Calculations on a (010) slab of MgSeO3·2H2O [#14] (terminated by H (out of OH), with H, O (out of MgSeOH), O, O, MgSeH (out of MgSeOH), O, O (out of OH) and H beneath) with r2SCAN yield an energy of filled surface states above the top of the valence band of 0.80 eV and a mean in-plane tensile surface stress of 0.1 N/m.
With r2SCAN, we obtain for a (100) slab of CaZr(AsO4)2 [#119] (O-terminated, with O and CaZrAs2O4 beneath) an energy of filled surface states above the top of the valence band of 0.42 eV, a surface LUMO depth below the bulk conduction band minimum of 0.21 eV and a mean in-plane tensile surface stress of 1.6 N/m.
With r2SCAN, we obtain for a (11-1) slab of RbSm(CO3)2 [#15] (SmCO3-terminated, with O beneath) (remark: 4f levels left out) an energy of filled surface states above the top of the valence band of 0.11 eV and a mean in-plane tensile surface stress of 0.9 N/m.
With r²SCAN+U+rVV10, we obtain for a (100) slab of cesium tetrabromomanganate(II) (Cs2MnBr4) [#62] (Cs-terminated, with 2 Br, Br, Mn and Cs beneath) an energy of filled surface states above the top of the valence band of 0.64 eV and a mean in-plane tensile surface stress of 0.0 N/m.